(112̄0) rhombohedral F₆ReZn surface in R3̄, rhombohedral, slab thickness = 5.2 Å
functional: r2SCAN
ionization potential: 6.3 eV

Rb2CdF2Cl2 in I4/mmm, (100) surface, 6.9 Å film
functional: r2SCAN+D3(BJ)-ATM
ionization potential: 6.2 eV